We ran one-shot HSE06 on r²SCAN+rVV10 orbitals and geometries on an isolated slab with 5 metal-atom layers built from bulk ferroelectric Pca21 HfO2 in the (111) orientation (polar c axis, coverage of 3 HCl per 45 Å² on each face) (remark: not checked against measurements; includes the effect of the field from its faces' net charge) and found that its surface excess energy per unit area relative to the parent crystal and gaseous HCl at 0 K, averaged over both sides is 0.106 J m⁻², its energy with respect to the bulk monoclinic (P21/c) phase and isolated HCl at 0 K is 101.7 meV per cation and its integral adsorption energy per HCl, starting from the uncovered film (negative for exothermic uptake) is -1.169 eV. When a free-standing (001) film of 6 cation layers cut from polar orthorhombic (Pca21) ZrO2 (polar axis c, with 1 × (O replaced by 2 Cl) on each face per 27 Å² cell, faces named by its polarization as cut) is calculated with HSE06 on r²SCAN+rVV10 geometries (remark: not checked against measurements; the film left that phase as it relaxed, and what it became depends on the search), the excess energy normalised to surface area, averaged over both sides, taking the crystal and free HCl and H2O at 0 K as zero is 0.945 J m⁻², the relative energy ΔE with the bulk m-phase (P21/c) and isolated HCl and H2O at 0 K as reference states is 325.0 meV per cation and the electron potential energy in vacuum outside the positive polar surface minus that outside the negative one is -0.01 eV.